Computed values

At the PBEsol level, Na₂Fe₂OSe₂ (I4/mmm, tetragonal) shows an E_f of -0.7 eV/atom.
At the GW (G₀W₀@r²SCAN) level, Sn substituting for S in SO3 (P21/c) (1 in 8) (remark: doubtful) shows a calculated widest DOS gap near the Fermi level EF of 3.974 eV.